DFT results

| compound | space group | functional | largest local moment [μB] | spontaneous magnetization [T] | energetic preference for ferromagnetism over the lowest-lying alternative ordering [meV per magnetic atom] |
|---|---|---|---|---|---|
| rhombohedral Fe$_2$GaMoO$_6$ | R3 | r²SCAN+U | 3.94 | 0.33 | -185.2 |
| triclinic Mn$_2$F$_5$ | P$\bar{1}$ | r²SCAN+U | 4.11 | 0.00 | -4 |